ordered Sc0.5Al0.5N (C2/m) by PBE → V/N 10.0 Å³/atom
TiSn3S6Se2 (Cm), neutral antisite S on the Se sublattice (next to 3 Sn), supercell size: 24 atoms, reference: pure elements by MACE-MPA-0+D3(BJ) (machine-learned potential) → E_f -0.18 eV
ordered In0.5Ga0.5S0.5Se0.5 (R3m), nanosheet, layer count 1 by rSCAN → electron effective mass m* 0.19 m0
RuCoAl4 (R-3m) by WC → mean density of states in a window of roughly ±0.4 eV centred on EF 0.521 states/eV per atom
RhNi2Al3(001) (C2/m), 18.7 Å thick film by PBEsol → mean nearest-neighbour (NN) spacing 2.470 angstrom, film thickness measured between the outermost atomic centers 16.72 angstrom, shortest interatomic distance 2.386 angstrom
ordered Mg0.5Zn0.5S0.5Se0.5(11-20) (P3m1), 12.1 Å thick film by LDA → VBM depth below vacuum 6.11 eV
ordered SnS0.5Te0.5(11-20) (R-3m), 8.5 Å thick film by PBEsol → VBM depth below vacuum 4.53 eV
In3NP2(11-20) (P3m1), 7.9 Å thick film by HSE06+D3(BJ) → VBM depth below vacuum 5.72 eV
PtSSe (C2/m) by optB86b-vdW (remark: doubtful) → mean density of states in a window of roughly ±0.2 eV centred on EF 0.122 states/eV per atom
HfNi3 (R-3m) by PBEsol → calculated VBM–CBM gap 0.00 eV
ordered Cd0.75Zn0.25S0.5Te0.5 (Cmm2) by PBEsol → electron effective mass m* 0.08 m0
B3PN2 (Cmc2_1) by LDA → hole effective mass (harmonic mean over directions) 0.734 m0
HfTi2NbN4(010) (C2/m), 6.1 Å thick film by r²SCAN+SOC → work function φ 3.15 eV
B2 CoFe (Pm-3m) by PBE → mean density of states in a window of roughly ±0.4 eV centred on EF 0.641 states/eV per atom, spin polarization near the Fermi level -52.71 %, maximum site-projected spin moment 2.836 μB [lab value: ordered moment = 3.05 μB (ordered CsCl type, for Fe, approximate)]
α-CsCl (Pm-3m) by r²SCAN → electron effective mass m* 0.57 m0
CuPt-ordered InP0.5As0.5(11-20), 4.2 Å thick film by PBE+D4 (remark: doubtful: it includes the strain energy of another functional's geometry) → surface energy γ 0.61 J/m2
Ta6C2N (P312), O atom occupying a C lattice site (site 1 of 2), site fraction 1/6 by r²SCAN → mean density of states in a window of roughly ±0.4 eV centred on EF 0.311 states/eV per atom
ordered In0.4Ga0.6P0.4As0.6 (Cm), neutral antisite As on the Ga sublattice (next to 2 As and 2 P), supercell size: 30 atoms, reference: pure elements by PBE (remark: doubtful: it includes the strain energy of another functional's geometry) → E_f 2.05 eV
Hf2ZrS3Se3, nanosheet by PBE → VBM depth below vacuum 5.78 eV
PtTe (R-3m), nanosheet, 2L by r²SCAN → work function φ 4.75 eV
E-phase TiNiSi by r²SCAN (remark: doubtful: it includes the strain energy of another functional's geometry) → enthalpy of formation -0.87 eV per atom
KGaF4 (I-4m2), (100) surface, 7.4 Å film by HSE06 (remark: doubtful: the result may owe much to the strain of another method's geometry) → calculated VBM–CBM gap 7.35 eV
TiSn3S8 (R-3m), Te atom occupying a S lattice site (next to 2 Sn and 1 Ti), site fraction 1/16 by rSCAN (remark: doubtful: it includes the strain energy of another functional's geometry) → energy of substitution 0.83 eV
orthorhombic ZnGeN2 by HSE06@PBE → calculated lowest direct band-gap energy E_dir 3.263 eV [lab value: band gap = 3.2 eV]
NaMnP (P4/nmm) by PBE → mean density of states in a window of roughly ±0.2 eV centred on EF 0.552 states/eV per atom, spin polarization near the Fermi level -30.32 %, maximum site-projected spin moment 1.527 μB [lab value: ordered moment = 3.65 μB (PbFCl type, for Mn, extrapolated to 0 K)]
Ta2TiC3(001) (Immm), 14.1 Å thick film by r²SCAN (remark: doubtful: it includes the strain energy of another functional's geometry) → surface energy γ 3.83 J/m2
Ti2ZrCN2 (P3m1) by LDA → mean density of states in a window of roughly ±0.2 eV centred on EF 0.369 states/eV per atom
anti-bixbyite Mg3P2 by LDA → enthalpy of formation -0.69 eV per atom [lab value: formation enthalpy = -464.6 kJ/mol (298 K, relative to white phosphorus)]
TiSiO4 (Cmmm), Ga atom occupying a Ti lattice site, site fraction 1/4 by LDA → lattice parameter a 6.177 angstrom, unit cell dimension b 6.240 angstrom, lattice parameter c 2.769 angstrom, mean dopant-site bond length (CN = 6) 1.952 angstrom, volume change per atom -0.322 %
CuAu3 (Pm-3m) by PBE → ⟨vF⟩ 9.629 10⁵ m/s
Li2TaNbO6 (R3) by PBEsol → mixing energy relative to LiTaO3 and LiNbO3 in the R3c structure 2.601 meV atom⁻¹
NiSi, (001)-oriented slab, thickness ≈ 8 Å by PBE → lattice parameter a 3.341 angstrom, unit cell dimension b 5.196 angstrom, mean nearest-neighbour (NN) spacing 2.284 angstrom, distance between the outermost atomic planes 7.172 angstrom